baddeleyite-type HfO2, vacancy–indium defect pair (Vac(O)–In(Hf)), 3-fold Hf-coordinated O site, mean distance 2.08 Å, total magnetic moment 1 μB for q = +2 and 0 μB for q = +1 / DD-r2SCAN (remark: such values missed their lab check) / 1D effective phonon energy ħΩ, charge +2, +2/+1 CCD 27 meV / Franck–Condon shift dFC in charge state +1, from the geometry of charge state +2 1.44 eV / S (q = +1, from the q = +2 geometry) 42 / 1D effective phonon energy ħΩ, charge +1, +2/+1 CCD 30 meV / emission FWHM at 0 K for electron capture in charge state +2 0.57 eV
amorphous In-Ga-Zn oxide (In:Ga:Zn = 5:1:6), O atom (bonded to 1 Ga and 2 Zn; to 1 In, 1 Ga and 1 Zn without the defect; 2.22 Å from the defect) at an O vacancy (charge 0; the missing O was bonded to 1 In, 1 Ga and 2 Zn; nearest metals Ga at 1.5 Å, In at 2.0 Å, Zn at 2.1 Å, Zn at 2.8 Å and Zn at 2.9 Å) / HSE06 on r2SCAN geometries (remark: such values missed their lab check; a learned potential made the glass) / ¹⁷O quadrupole coupling C_Q (eQV_zz/h) 4.60 MHz
amorphous InGaO_x (In/Ga = 1/1), O atom (bonded to 1 In and 2 Ga; 2.91 Å from the defect) at an O vacancy holding one H (charge -1; as H on metal; the missing O was bonded to 2 In and 1 Ga; nearest metals In at 1.8 Å, In at 2.1 Å, Ga at 2.1 Å, In at 3.7 Å and Ga at 3.7 Å) / DFT-r2SCAN (remark: not checked against measurements; a learned potential made the glass; metals trap two of the electrons, and in HSE06 such forms are almost never as stable as charge +1; without the cell's charged background, about 0.2 eV higher per unit of positive charge; with the core hole its sign may differ) / initial-state chemical shift of the O 1s binding energy from its mean in the defect-free film 0.03 eV / defect-induced initial-state shift in the O 1s binding energy of the same atom -0.02 eV
germanium (space group Fd-3m) with a substitutional antimony concentration of 1.4×10²¹ atoms/cm³ (3.12 at.%), non-SOC calculation, ordered array of neutral impurities, host at its undoped r2SCAN lattice constants, conduction band edge defined at L / LAK on r2SCAN geometries (remark: the same calculation in HSE06 missed its lab check) / computed doped-minus-undoped band gap difference using the host-like band edges -0.003 eV
the gas-phase dissociative electron attachment e⁻ + AsH2(OMe) → AsH2 + OCH3⁻ / r2SCAN-D4//ωB97X-D3(BJ) (remark: not checked against measurements) / 0 K thermochemical threshold energy 1.20 eV
gas-phase dissociative ionization e⁻ + RuMe(CO)2 → RuMe(CO)⁺ + CO + 2 e⁻ / ωB97M-V//ωB97X-D3(BJ) (remark: not checked against measurements) / 0 K thermochemical threshold energy 8.94 eV
3C-SiC (F-43m) with N on 6.25% of the Si sites (3.0×10²¹ cm⁻³), periodic array of neutral dopants, at the undoped r2SCAN lattice, site symmetry 3m, no spin-orbit coupling / HSE06 on r2SCAN geometries (remark: not checked against measurements) / doping-induced shift of the lowest level of the split conduction band edge (minority spin) 0.066 eV / share of the minority-spin CBM spectral weight carried by the lowest split level 22 % / doping-induced shift of the second-lowest level of the split conduction band edge (minority spin) 0.315 eV / spectral weight of the second-lowest CBM-derived level (minority spin) 64 %
planar-constrained hexagonal h-GaN with 12.5% of the cations replaced by Ca and 12.5% by Hf, fully relaxed, single Ga36Ca6Hf6N48 SQS / r2SCAN+rVV10 (remark: not checked against measurements) / lattice parameter a 3.445 Å / c lattice parameter 4.678 Å